{"compound": "bare monoclinic HfO2(-111)", "system": "one impact of a neutral 25 eV Xe atom, incident along the normal, aimed at a point 0.1 Å from the highest Hf atom, on a line that passes 1.69 Å from O at the top and 0.10 Å from Hf 0.9 Å below the top, slab at 0 K, depths below the host's highest atom, negative above it", "method": "r2SCAN molecular dynamics", "remark": "the total energy wasn't well conserved; one trajectory, not a mean", "ΔPE at 1.3 fs [eV]": -0.03, "ΔPE at 11.6 fs [eV]": -0.06, "ΔPE at 22.3 fs [eV]": 0.01, "ΔPE at 33 fs [eV]": 0.73, "ΔPE at 43.8 fs [eV]": 5.33, "ΔPE at 55.7 fs [eV]": 16.31}
{"compound": "fluorinated bixbyite In2O3(111), with 10.1 F per nm²", "system": "recoil ejection of O from the surface, 8.522 eV primary knock-on atom O, 2.36 Å deeper than the outermost atom, 4 O–In bonds to the slab, directed along the normal toward vacuum, 1.78 nm² cell, 0 K, one simulation", "method": "r2SCAN molecular dynamics", "ΔPE at 5.37 fs [eV]": 0.54, "ΔPE at 11.05 fs [eV]": 1.79, "ΔPE at 16.34 fs [eV]": 3.34, "ΔPE at 24.33 fs [eV]": 5.25, "ΔPE at 35.29 fs [eV]": 6.32, "ΔPE at 49.17 fs [eV]": 6.89}
{"compound": "α-cristobalite SiO2(101) with 4.9 Cl per nm²", "system": "one impact of a neutral 25 eV Ar atom, incident along the normal, aimed at a point 0.1 Å from the highest Si atom, on a line that passes 0.79 Å from Cl 1.9 Å above the top and 0.10 Å from Si at the top, slab at 0 K, depths below the host's highest atom, negative above it", "method": "r2SCAN molecular dynamics", "remark": "one trajectory, not a mean", "ΔPE at 40.1 fs [eV]": 2.52, "ΔPE at 51 fs [eV]": 5.04, "ΔPE at 74.7 fs [eV]": 11.51, "ΔPE at 131 fs [eV]": 14.78, "ΔPE at 242 fs [eV]": 11.95, "ΔPE at 315.5 fs [eV]": 11.40}
{"compound": "β-Si3N4(0001) with 6.0 F per nm² alongside 6.0 NH per nm²", "system": "recoil ejection of SiF from the surface, kick 50° from the outward normal at a random open azimuth to the group SiF as a whole, which has 3 Si-N bonds to the surface and whose Si lies 1.28 Å below the highest atom, 1.50 nm² cell at 0 K, one trajectory after a recoil of 27.73 eV", "method": "r2SCAN molecular dynamics", "ΔPE at 89.52 fs [eV]": 17.54}